{"formula": "Rh2FeTi3", "sg": "P4/mmm", "xc": "LDA", "average DOS within approximately ±0.2 eV of the Fermi level [states/eV per atom]": 0.960}
{"formula": "Pd8Nb", "case": "(100)-oriented slab, t_film ≈ 8 Å, surface ∥ parent {110}_cubic", "xc": "r2SCAN", "average DOS within approximately ±0.2 eV of the Fermi level [states/eV per atom]": 0.990}
{"formula": "Co6Nb5Ta2", "sg": "R-3m", "case": "(10-11) facet, 4.2 Å thick film", "xc": "PBEsol", "average DOS within approximately ±0.2 eV of the Fermi level [states/eV per atom]": 1.321, "spin polarisation in the vicinity of the Fermi level [%]": -5.87, "max. atomic spin moment m_s [μB]": 0.651}
{"formula": "Al4RhIr2Ca", "sg": "R-3m", "case": "(10-10) facet, 3.6 Å thick film", "xc": "r2SCAN", "remark": "doubtful", "average DOS within approximately ±0.2 eV of the Fermi level [states/eV per atom]": 0.414}
{"formula": "Cr2W3V3", "case": "(010)-oriented slab, t_film ≈ 8 Å, surface ∥ parent {110}_tet, Ta replacing the outermost V", "xc": "EV93", "remark": "doubtful", "average DOS within approximately ±0.2 eV of the Fermi level [states/eV per atom]": 0.820}
{"formula": "Ir3Ru", "sg": "P63/mmc", "case": "(10-10) facet, 9.4 Å thick film", "xc": "optB88-vdW", "average DOS within approximately ±0.2 eV of the Fermi level [states/eV per atom]": 1.373}
{"formula": "Ga4Ba3Si2", "sg": "C2/m", "case": "(110) facet, 8.1 Å thick film", "xc": "r2SCAN", "remark": "doubtful: the average over energy may be far from the value at the Fermi level itself, and can even change the other way", "average DOS within approximately ±0.2 eV of the Fermi level [states/eV per atom]": 0.575}
{"formula": "SnPd6Ca2", "sg": "P-3m1", "case": "(0001) facet, 17.9 Å thick film", "xc": "PBEsol", "average DOS within approximately ±0.2 eV of the Fermi level [states/eV per atom]": 0.365}
{"formula": "PdCoTi4", "sg": "P4/mmm", "case": "(110) facet, 8.5 Å thick film", "xc": "r2SCAN", "average DOS within approximately ±0.2 eV of the Fermi level [states/eV per atom]": 0.912, "spin polarisation in the vicinity of the Fermi level [%]": 5.82, "max. atomic spin moment m_s [μB]": 1.304}
{"formula": "TiZrN", "sg": "C2/m", "xc": "r2SCAN-L", "average DOS within approximately ±0.2 eV of the Fermi level [states/eV per atom]": 0.820}
{"formula": "HfZrBi", "sg": "I4mm", "xc": "PBEsol", "average DOS within approximately ±0.2 eV of the Fermi level [states/eV per atom]": 0.897, "mean carrier speed at the Fermi energy [10⁵ m/s]": 3.007, "G_H [GPa]": 57.04, "modulus of elasticity (Hill average) [GPa]": 145.7, "elastic stiffness constant C11 [GPa]": 160.7, "elastic stiffness constant C12 [GPa]": 102.8}
{"formula": "L12 Pt3Cr", "case": "(311) facet, 3.5 Å thick film", "xc": "r2SCAN", "average DOS within approximately ±0.2 eV of the Fermi level [states/eV per atom]": 1.002, "spin polarisation in the vicinity of the Fermi level [%]": 43.84, "max. atomic spin moment m_s [μB]": 3.550}
{"formula": "RuPt5Pd4", "sg": "P4/mmm", "case": "(110) surface, 5.8 Å film", "xc": "PBEsol", "average DOS within approximately ±0.2 eV of the Fermi level [states/eV per atom]": 1.654}
{"formula": "TaZrCrC3", "sg": "Imm2", "xc": "HSE06", "average DOS within approximately ±0.2 eV of the Fermi level [states/eV per atom]": 0.122, "spin polarisation in the vicinity of the Fermi level [%]": 9.09, "max. atomic spin moment m_s [μB]": 2.590}
{"formula": "GaIn2Mg3", "case": "(010)-oriented slab, t_film ≈ 14 Å, surface ∥ parent {110}_tet, Ge replacing the outermost Ga", "xc": "HISS", "remark": "doubtful", "average DOS within approximately ±0.2 eV of the Fermi level [states/eV per atom]": 0.313}
{"formula": "Cu3Ag7", "sg": "P4/mmm", "xc": "optB88-vdW", "average DOS within approximately ±0.2 eV of the Fermi level [states/eV per atom]": 0.281}
{"formula": "ScMnGe", "sg": "P4/nmm", "xc": "r2SCAN", "average DOS within approximately ±0.2 eV of the Fermi level [states/eV per atom]": 0.490, "spin polarisation in the vicinity of the Fermi level [%]": -52.35, "max. atomic spin moment m_s [μB]": 3.890}
{"formula": "Y2NBi", "sg": "P4/nmm", "case": "(100) facet, 11.3 Å thick film", "xc": "mBEEF", "average DOS within approximately ±0.2 eV of the Fermi level [states/eV per atom]": 0.103}
{"formula": "PtBaSi3", "sg": "I4mm", "case": "(100) facet, 4.4 Å thick film", "xc": "GAM", "average DOS within approximately ±0.2 eV of the Fermi level [states/eV per atom]": 0.562}
{"formula": "CuAu2Sc3", "sg": "P4/mmm", "case": "(101) facet, 9.4 Å thick film", "xc": "PBEsol", "average DOS within approximately ±0.2 eV of the Fermi level [states/eV per atom]": 0.902}
{"formula": "Hf2CBi", "sg": "P63/mmc", "case": "(11-20) surface, 6.8 Å film", "xc": "r2SCAN+SOC", "remark": "doubtful", "average DOS within approximately ±0.2 eV of the Fermi level [states/eV per atom]": 0.521}
{"formula": "Sc3Pd2Cu", "sg": "P4/mmm", "case": "(110) surface, 9.2 Å film", "xc": "r2SCAN+D3(BJ)", "remark": "doubtful", "average DOS within approximately ±0.2 eV of the Fermi level [states/eV per atom]": 0.637}
{"formula": "Co4Fe3", "case": "(001)-oriented slab, ~10 Å thick ({100} of the parent cubic lattice), outermost Co replaced by Pd", "xc": "LDA", "average DOS within approximately ±0.2 eV of the Fermi level [states/eV per atom]": 0.880, "spin polarisation in the vicinity of the Fermi level [%]": -64.56, "max. atomic spin moment m_s [μB]": 2.846}
{"formula": "Zn2BaSb2", "case": "(100)-oriented slab, approximately 13 Å thick, indexed in the unit cell of the ordered structure", "xc": "PBEsol", "average DOS within approximately ±0.2 eV of the Fermi level [states/eV per atom]": 0.380}
{"formula": "Ga2Ni2ScLa", "sg": "P-3m1", "case": "(11-20) facet, 8.5 Å thick film", "xc": "LDA", "average DOS within approximately ±0.2 eV of the Fermi level [states/eV per atom]": 0.963}
{"formula": "NiCo2Si3", "sg": "P-3m1", "case": "(10-10) facet, 13.5 Å thick film", "xc": "HSE06", "average DOS within approximately ±0.2 eV of the Fermi level [states/eV per atom]": 0.374}
{"formula": "Ti2Pd2In", "sg": "P4/mbm", "case": "(100) surface, 14.7 Å film", "xc": "HISS", "average DOS within approximately ±0.2 eV of the Fermi level [states/eV per atom]": 0.485}
{"formula": "CoIr3", "sg": "P-6m2", "case": "(11-20) facet, 4.0 Å thick film", "xc": "HSE06", "average DOS within approximately ±0.2 eV of the Fermi level [states/eV per atom]": 0.435, "spin polarisation in the vicinity of the Fermi level [%]": -23.21, "max. atomic spin moment m_s [μB]": 2.428}
{"formula": "A15 Cr", "case": "(001) facet, 12.9 Å thick film", "xc": "HSE06", "average DOS within approximately ±0.2 eV of the Fermi level [states/eV per atom]": 0.648}
{"formula": "Ga2Mn2Si", "sg": "P-3m1", "case": "(0001) facet, 14.9 Å thick film", "xc": "HSE06", "average DOS within approximately ±0.2 eV of the Fermi level [states/eV per atom]": 0.435, "spin polarisation in the vicinity of the Fermi level [%]": -41.91, "max. atomic spin moment m_s [μB]": 3.857}
{"formula": "Rh4WMg3", "sg": "I4/mmm", "case": "(100) facet, 10.9 Å thick film", "xc": "HSE06", "average DOS within approximately ±0.2 eV of the Fermi level [states/eV per atom]": 0.306}
{"formula": "Ni2AgSn", "sg": "Ama2", "case": "(100) surface, 8.8 Å film", "xc": "HSE06", "average DOS within approximately ±0.2 eV of the Fermi level [states/eV per atom]": 0.439}